First-principles data

H/Ru(0001) (θ = 1 ML, fcc hollows), reaction Hf(NMe2)4 → HfC8H24N4(H)* (in which its N bonds to the surface's H, with what it took from the surface in brackets; Hf(NMe2)4 = tetrakis(dimethylamido)hafnium), 1.01 nm² cell by r2SCAN+rVV10 -> N-H distance at the transition state (a bond that the reaction forms) 1.73 Å, lower bound on the transition state's imaginary frequency 498 cm-1